First-principles data

- Lu5Tl3 (P6_3/mcm, hexagonal), V_{Tl} (q = 0) defect, 32-atom cell: GAM density of electronic states g(E) within roughly 0.4 eV on either side of the Fermi level 1.027 states/eV per atom
- La2BiS (R-3m, rhombohedral): vdW-DF3-opt1 density of electronic states g(E) within roughly 0.4 eV on either side of the Fermi level 0.463 states/eV per atom
- CoPt4Ni3Si4 (Pm, monoclinic), V_{Si} (q = 0) defect (next to 2 Co, 4 Ni and 3 Pt), 24-atom cell: r2SCAN density of electronic states g(E) within roughly 0.4 eV on either side of the Fermi level 0.577 states/eV per atom
- Sr5InGe2 (Fmmm, orthorhombic), V_{Sr} (q = 0) defect (14-fold site), 32-atom cell: HSE06 density of electronic states g(E) within roughly 0.4 eV on either side of the Fermi level 0.698 states/eV per atom
- Hf3TiPd2 (P4mm): r2SCAN+SOC density of electronic states g(E) within roughly 0.4 eV on either side of the Fermi level 0.658 states/eV per atom
- BaCoGa6 (P4/mmm, tetragonal), Zn_{Ga} defect (next to 5 Ga), 16.7% Zn: WC density of electronic states g(E) within roughly 0.4 eV on either side of the Fermi level 0.574 states/eV per atom
- Ca2HfTaN4 (P2/m, monoclinic), C_{N} defect (next to 3 Ca, 2 Hf and 1 Ta), 1 in 16: PBEsol density of electronic states g(E) within roughly 0.4 eV on either side of the Fermi level 0.164 states/eV per atom
- La4PdPt3P2As2O4 (Fmm2): MS-B86bl density of electronic states g(E) within roughly 0.4 eV on either side of the Fermi level 0.377 states/eV per atom
- Ti4CrCN4 (C2/m, monoclinic): WC (remark: not the ground state) density of electronic states g(E) within roughly 0.4 eV on either side of the Fermi level 0.436 states/eV per atom, spin polarisation in the vicinity of the Fermi level 9.48 %, largest local spin magnetic moment μ_spin 2.087 Bohr magnetons
- Nb4GaC2 (R-3m, rhombohedral), Ga_{C} (q = 0) defect, 28-atom cell: PBEsol density of electronic states g(E) within roughly 0.4 eV on either side of the Fermi level 0.499 states/eV per atom
- Ca5Zn2Sb (Fmmm, orthorhombic): PBEsol density of electronic states g(E) within roughly 0.4 eV on either side of the Fermi level 0.863 states/eV per atom
- MnAu14Ge (Amm2, orthorhombic), Mn_{Au} (q = 0) defect (site 6 of 7), 32-atom cell: HSE03 density of electronic states g(E) within roughly 0.4 eV on either side of the Fermi level 0.299 states/eV per atom, spin polarisation in the vicinity of the Fermi level -0.42 %, net μ_spin per cell 13.3 Bohr magnetons, largest local spin magnetic moment μ_spin 4.586 Bohr magnetons
- Cr2TaNbC4 (R-3m, rhombohedral): OFR2 density of electronic states g(E) within roughly 0.4 eV on either side of the Fermi level 0.451 states/eV per atom, spin polarisation in the vicinity of the Fermi level 30.04 %, largest local spin magnetic moment μ_spin 2.027 Bohr magnetons
- SrCa11 (P4/mmm, tetragonal), V_{Ca} (q = 0) defect (site 3 of 5), 24-atom cell: r2SCAN density of electronic states g(E) within roughly 0.4 eV on either side of the Fermi level 1.128 states/eV per atom
- Sc2V2GeSi (P4mm, tetragonal): HISS density of electronic states g(E) within roughly 0.4 eV on either side of the Fermi level 0.405 states/eV per atom, spin polarisation in the vicinity of the Fermi level 41.41 %, largest local spin magnetic moment μ_spin 0.212 Bohr magnetons
- ZrTiSe4 (P2/m, monoclinic), Sc_{Zr} defect, 1 in 4: rVV10 density of electronic states g(E) within roughly 0.4 eV on either side of the Fermi level 0.232 states/eV per atom